{"formula": "cubic CLu3Tl", "sg": "Pm-3m", "case": "Cl incorporated on the C sublattice, 1 in 8", "xc": "TM", "remark": "doubtful: it includes the strain energy of another functional's geometry", "substitution energy [eV]": 0.2}
{"formula": "monoclinic Ag7In3", "sg": "C2/m", "case": "(110) surface, 8.1 Å film", "xc": "BEEF-vdW", "E_vac − E_F [eV]": 4.4}
{"formula": "La4Ge2As", "sg": "I-42d", "case": "Sb substituting for As, 1 in 4", "xc": "r2SCAN+SOC", "remark": "doubtful: it includes the strain energy of another functional's geometry", "substitution energy [eV]": 0.6}
{"formula": "Sc5Co2Au", "sg": "Fmmm", "xc": "HSE06", "density of states within about 0.4 eV of the Fermi energy [states/eV per atom]": 0.662}
{"formula": "monoclinic Ge2InKO6", "sg": "C2/c", "case": "(001) surface, 5.4 Å film", "xc": "PBEsol", "CBM depth below vacuum [eV]": 5.0}
{"formula": "trigonal S4Se6Sn5", "sg": "P3m1", "case": "Sb incorporated on the Sn sublattice (site 4 of 5), 1 in 15", "xc": "r2SCAN+D3(BJ)", "unit-cell parameter a [Å]": 3.763, "unit-cell parameter c [Å]": 30.62, "avg. dopant–NN distance (6 neighbors) [Å]": 2.702, "change in cell volume per atom [%]": 0.302}
{"formula": "monoclinic AsGeSc4Te2", "sg": "P2/m", "case": "Sb incorporated on the As sublattice, 1 in 4", "xc": "BEEF-vdW", "remark": "doubtful: it includes the strain energy of another functional's geometry", "substitution energy [eV]": 1.1}
{"formula": "monoclinic GeTe6Ti", "sg": "C2/m", "case": "freestanding sheet, 1 layer", "xc": "rVV10", "formation energy from the elements [eV atom⁻¹]": -0.1}
{"formula": "tetragonal F5K2NaOTi", "sg": "I4mm", "xc": "HSE06", "atomic volume [Å³/atom]": 15}
{"formula": "hexagonal GeIrTi", "sg": "P-62c", "case": "Ga incorporated on the Ge sublattice, 1 in 12", "xc": "r2SCAN+SOC", "remark": "doubtful: it includes the strain energy of another functional's geometry", "substitution energy [eV]": -0.1}
{"formula": "merenskyite (palladium ditelluride)", "case": "Ca incorporated on the Pd sublattice, 1 in 9", "xc": "HSE06", "density of states within about 0.4 eV of the Fermi energy [states/eV per atom]": 0.369}
{"formula": "orthorhombic RhTi7", "sg": "Immm", "case": "(100) surface, 4.6 Å film", "xc": "r2SCAN", "specific surface energy [J/m²]": 2.1}
{"formula": "monoclinic SSe2Zn3", "sg": "Cc", "case": "(010) surface, 5.9 Å film", "xc": "HSE06", "VBM depth below vacuum [eV]": 6.3}
{"formula": "trigonal NbSe8TaW2", "sg": "P3m1", "case": "neutral Se-site vacancy (site 2 of 8), 36-atom cell, from the pure elements", "xc": "rev-vdW-DF2", "remark": "doubtful: it includes the strain energy of another functional's geometry", "formation energy E_f [eV]": 3.5}
{"formula": "monoclinic Hf2SSe3", "sg": "P2/m", "xc": "rVV10", "remark": "without LO-TO splitting", "highest Γ-point phonon frequency [cm⁻¹]": 281}
{"formula": "monoclinic Cu2Ga2S3Se2Zn", "sg": "Cm", "xc": "HSE06", "median optical transition energy [eV]": 6.386}
{"formula": "rhombohedral AuBaMg2", "sg": "R3m", "xc": "WC", "density of states within about 0.2 eV of the Fermi energy [states/eV per atom]": 0.640, "mean Fermi speed [10⁵ m/s]": 4.923}
{"formula": "tetragonal GeNbNi", "sg": "I4/mmm", "case": "(001) surface, 6.4 Å film", "xc": "r2SCAN-L", "density of states within about 0.2 eV of the Fermi energy [states/eV per atom]": 0.600}
{"formula": "trigonal C4HfSiTi2", "sg": "P3m1", "xc": "HSE06", "calculated min. direct gap [eV]": 1.544}
{"formula": "monoclinic BiKO2", "sg": "C2/c", "case": "Pb incorporated on the Bi sublattice, 1 in 8", "xc": "optB88-vdW", "calculated max. energy gap near E_F [eV]": 1.552, "calculated HOMO-LUMO gap [eV]": 0.036}
{"formula": "hexagonal Cu3IrRh3", "sg": "P6_3/m", "case": "(0001) surface, 10.8 Å film", "xc": "r2SCAN", "density of states within about 0.2 eV of the Fermi energy [states/eV per atom]": 1.080}
{"formula": "rhombohedral potassium lanthanum sulfide", "sg": "R-3m", "xc": "PBEsol", "calculated min. direct gap [eV]": 2.762}
{"formula": "tetragonal FeIrLaSi2", "sg": "I-4m2", "xc": "PBEsol", "formation energy from the elements [eV atom⁻¹]": -0.9}
{"formula": "orthorhombic PdSn5", "sg": "Fmmm", "case": "Zn incorporated on the Pd sublattice, 1 in 4", "xc": "PBEsol", "remark": "doubtful", "substitution energy [eV]": 1.3}
{"formula": "CsLi2BaBr5", "sg": "P4/mmm", "case": "Se substituting for Br (6-fold site), 1 in 20", "xc": "r2SCAN", "unit-cell parameter a [Å]": 5.326, "unit-cell parameter c [Å]": 10.15, "avg. dopant–NN distance (2 neighbors) [Å]": 2.504, "change in cell volume per atom [%]": 0.205}
{"formula": "tetragonal Cs2HgSnTe4", "sg": "I-42m", "xc": "LDA", "remark": "doubtful: it includes the strain energy of another functional's geometry", "formation energy from the elements [eV atom⁻¹]": -0.6}
{"formula": "rhombohedral HfO6SiSn2", "sg": "R3", "case": "freestanding sheet, 1 layer", "xc": "rVV10", "cleaving energy [J/m²]": 0.3}
{"formula": "orthorhombic Al4CuNi2Pt", "sg": "Pmmm", "case": "neutral Cu on the Ni site (site 2 of 2), 32-atom cell", "xc": "r2SCAN", "density of states within about 0.4 eV of the Fermi energy [states/eV per atom]": 0.289}
{"formula": "tetragonal Ag5Pd4", "sg": "I4/mmm", "case": "Cd incorporated on the Ag sublattice (next to 6 Ag and 6 Pd), 1 in 15", "xc": "HISS", "remark": "doubtful", "density of states within about 0.4 eV of the Fermi energy [states/eV per atom]": 0.186}
{"formula": "lanthanum bromide", "case": "(0001)-oriented film, about 11 Å thick, with I for the outermost Br", "xc": "HSE06", "CBM depth below vacuum [eV]": 2.9}
{"formula": "monoclinic PtSiY2", "sg": "P2_1/m", "case": "(001) surface, 7.3 Å film", "xc": "PBEsol", "calculated VBM–CBM gap [eV]": 0.0}
{"formula": "Ga2GeBi", "sg": "I-42d", "case": "(110) surface, 8.5 Å film", "xc": "HSE06", "density of states within about 0.2 eV of the Fermi energy [states/eV per atom]": 0.098}